compound; symmetry; system; theory; softest optical mode frequency at q = 0 (negative if unstable) [cm^-1]
calcium stannate (CaSnO₃); R3̄, no. 148; -3% uniaxial strain along [11-20]; rigid-ion Morse (force field); 176.2
AlNiGe; F4̄3m, no. 216; +2.4% uniaxial strain along [110], other dimensions held; DFT-r2SCAN; 194.6
In₃V₂Nb; C2/m, no. 12; -; DFT-r2SCAN; 100.7
RuGe2; C2/m; +1% uniaxial strain along [100], other dimensions held; DFT-PBEsol; 119.0
YCaC₄; Cmmm, no. 65; -; PET-OMat-S (machine-learned potential); 91.01
Sn₂NiSrSi; I4mm, no. 107; -; PET-OMat-S (machine-learned potential); 92.66
cesium hexafluoroantimonate (CsSbF₆); Fm3̄m, no. 225; -; DFT-r2SCAN; -32.52
Mg2TiSe4; Fd-3m; at 1.5 GPa; DFT-r2SCAN; 69.40
AgCsO₂; Pmmm, no. 47; -; DFT-r2SCAN; 58.05
Al₂Ga₂TeS₃Se₂; P1, no. 1; -; MACE-MPA-0 (machine-learned potential); 61.13
bismuthinite (bismuth sulfide); Pnma, no. 62; -; rVV10; 16.67
Hf2TiS6; P-3m1; -; DFT (LDA); 23.91
Ga₃InN₃As; Cm, no. 8; +2% biaxial strain in the (010) plane; DFT-PBEsol; 72.33
RbGeAs; P3m1; -; DFT-PBEsol; 72.36
InZnSr₄; P4/mmm, no. 123; -2.4% uniaxial strain along [001]; DFT-PBEsol; 37.72
PbLiSeI; R3m, no. 160; -; PET-MAD-S 1.6 (machine-learned potential); 52.85